Simulation summary

tetragonal SrSnO3 (space group I4/mcm), -3% biaxial strain in the (001) plane / HSE06 / electron band mass 0.31 m0
CoPtPd2Si5 (space group P3m1, No. 156), [0001] axis strained uniaxially by -3% / HSEsol+SOC / density of states within about 0.2 eV of the Fermi energy 0.309 states/eV per atom / strain energy 5.696 meV per atom / applied uniaxial stress (σ > 0 for tension) -3.532 GPa
MoWCo4Ni2 (space group Cmmm, No. 65), +1.2% equibiaxial strain in (010) / r2SCAN+rVV10 / density of states within about 0.2 eV of the Fermi energy 1.088 states/eV per atom / strain energy 3.754 meV per atom / half-trace of the in-plane stress tensor (compression negative) 4.062 GPa
Hf2Ti6SiGe3 (space group C2, No. 5) / LDA (VWN) / density of states within about 0.4 eV of the Fermi energy 0.655 states/eV per atom